First-principles data

formula & symmetry & method & volume [Å³ per atom] \\
\hline
Pt$_{2}$Rh$_{9}$Cr & P4/mmm, #123 & DFT (r2SCAN) & 13.9 \\
CaTlGeBr$_{5}$ & C2/c, #15 & r²SCAN+rVV10 & 34.2 \\
RuMnLaCaO$_{6}$ & Pc, #7 & r²SCAN+U & 12.2 \\
Pa$_{2}$LiCs$_{2}$Se$_{6}$ & C2/m, #12 & r²SCAN+rVV10 & 34.3 \\
Cu$_{2}$Ca$_{2}$Sr & Cmc2$_{1}$, #36 & r²SCAN+rVV10 & 29.3 \\
RhNiLaSbP & P4/nmm, #129 & DFT (r2SCAN) & 18.4 \\
Pd$_{15}$HfY$_{4}$ & P4/mmm, #123 & DFT (r2SCAN) & 16.9 \\
Zn$_{6}$IrRu & Pmm2, #25 & DFT (r2SCAN) & 13.5 \\
Zn$_{3}$BaSb$_{3}$ & R-3, #148 & r²SCAN+rVV10 & 29.2 \\
Li$_{2}$Fe$_{3}$P$_{4}$O$_{14}$ & P2$_{1}$/c, #14 & r²SCAN+U & 11.2 \\
Cu$_{2}$SrSe$_{2}$ & P-3m1, #164 & DFT (r2SCAN) & 21.0 \\
V$_{2}$NiSe$_{4}$S$_{2}$ & C2/m, #12 & r²SCAN+rVV10 & 18.7 \\
Zn$_{6}$Au$_{2}$La & P4/mmm, #123 & DFT (r2SCAN) & 17.9 \\
CsRuP$_{2}$O$_{8}$ & R-3, #148 & DFT (r2SCAN) & 15.5 \\
AlZnIr$_{2}$Co$_{2}$V$_{2}$ & P-4m2, #115 & DFT (r2SCAN) & 12.9 \\
AgMg$_{2}$La$_{3}$ & P4/mmm, #123 & DFT (r2SCAN) & 30.1 \\